rhombohedral Sb in R-3m, at 6 GPa by PBE → lowest optical phonon frequency at Γ (imaginary shown as negative) 75.29 cm⁻¹